We ran r2SCANh on tetragonal BaMn2SbP in I4mm, #107 and found that its net magnetic moment μ is 0.0 μB per atom. We ran DFT (r2SCAN) on monoclinic MnMoO6 in Pc, #7 (non-spin-polarized) and found that its ΔH_f is -1.5 eV per atom. We ran DFT (r2SCAN) on cubic Li6MnN4 in P-43m, #215 and found that its net magnetic moment μ is 0.1 μB per atom. When tetragonal CeCoB4 in P4/mmm, #123 is calculated with DFT (r2SCAN), the net magnetic moment μ is 0.1 μB per atom.